DFT results

r²SCAN+rVV10 run on As2SeS2 [Cm, no. 8] finished: computed ΔE (lowest direct gap − fundamental gap, free-standing 1L) = 0.08 eV, monolayer ionization potential = 6.00 eV, ΔE_vac across an isolated layer = 1.07 eV, computed Eg(monolayer) − Eg(bulk) = 1.34 eV, isolated-layer net areal moment density m/A = 0 μB per nm²